Simulation summary

compound, symmetry, theory, result
orthorhombic Ag2F7MgSc, #44, r²SCAN, calculated min. direct gap 2.60 eV
hexagonal Ir2PdSc3Sn3, #189, PBEsol + SOC, "ħω_p,a 1.2 eV; ωp (E ∥ c) 3.3 eV"